compound  space group  case  theory  DOS within ~0.2 eV of E_F [states/eV per atom]  energy relative to the unstrained structure [meV atom⁻¹]  average in-plane stress (σ_xx + σ_yy)/2 (tensile > 0) [GPa]
tetragonal ZrNi2P2  I4/mmm, no. 139  -1% equibiaxial strain in (100)  DFT-PBEsol  0.346  2.776  -3.695